First-principles data

Compound	Symmetry	Method	Remark	Average electron effective mass [m0]
tetragonal Sr$_{2}$HgP$_{2}$	I4/mmm, #139	BLYP	-	0.30
Pb4SSe2Te	R3m	optB86b-vdW	doubtful	0.13
trigonal SnSi$_{5}$C$_{6}$	P3m1, #156	DFT-PBEsol	-	0.44
monoclinic Li$_{3}$Au$_{3}$HF$_{5}$	Cm, #8	TASK	-	1.32